DFT results

h-BN, O at the N position complexed with a B vacancy defect (O_N–Vac_B), at the measured lattice, charge 0, spin 1, about C2v symmetry, nucleus: B with 3 N at 1.44 to 1.45 Å, 3.7 Å from the atom with the most spin, mean of 2 alike, the lower in isotropic coupling's size of 2 such; r2SCAN on HSE06 geometries (remark: in a test radical the isotropic part was over 25% off the all-electron value); ¹¹B isotropic HFCC: 4.93 MHz; ¹¹B anisotropic hyperfine constant b (A∥ = a + 2b): 0.82 MHz